Computed values

compound & symmetry & method & net magnetic moment [μB/atom] \\
\hline
O1-CoO$_2$ & No. 164 & rev-vdW-DF2 & 0.22 \\